DFT results

Task: estimate the PBEsol ΔSCF on HSE06 geometries result for an added O atom (bonded to 2 Si at 1.64 to 1.65 Å with an angle of 135°; 1.7 Å into the Si from the interface) at a regular Si-Si bond with added O (charge 0; 1.5 Å into the Si from the interface) in a stack of SiO$_{2}$-covered Si(001) (model #3) (remark: atoms' shifts narrowly missed their lab check; one small model of the interface; includes this model's interface dipole).
Answer: ΔBE(O 1s) vs. the interior mean of defect-free amorphous SiO$_{2}$ -1.20 eV, initial-state part of ΔE$_{B}$(O 1s) w.r.t. the mean E$_{B}$ of interior sites in amorphous SiO$_{2}$ with the defect absent 0.06 eV and O 1s final-state shift, referenced to the mean peak position in the interior of the pristine amorphous SiO$_{2}$ -1.26 eV

Q: What does PBEsol ΔSCF on r²SCAN+rVV10 geometries give for an O atom (in CHO2; bonded to C, and to Hf of the surface) of reacted HCOOH (split into CHO2 (on Hf) and H (on O)) on hydroxylated m-HfO$_{2}$(001) slab with 7.6 bridge-bonded OH per nm² of surface (coverage 0.95 per nm²) (remark: not checked against measurements; other products may be lower)?
A: The O 1s BE shift (reference: O attached to C in HCOOH vapor) is -1.83 eV.